First-principles data

Q: What does r2SCAN give for cubic argentous oxide?
A: The formation enthalpy is -0.1 eV per atom.
In experiments on it, the formation enthalpy is -31.05 kJ/mol, or -0.1073 eV/atom (298.15 K).